HSE06@PBE predicts that Ba2Cd2BiAsF2 (P4mm) has a calculated energy band gap of 1.05 eV.
PW91 gives K2NaMoF6 (Fm-3m) a calculated energy band gap of 2.16 eV.
PBEsol predicts that tetragonal Mn2Ni3Au3 (P-4m2) has a calculated energy band gap of 0.00 eV.
PBE gives orthorhombic ScTaGa2As2 (F222) (+1.5% biaxial strain in the (100) plane) a calculated energy band gap of 0.00 eV.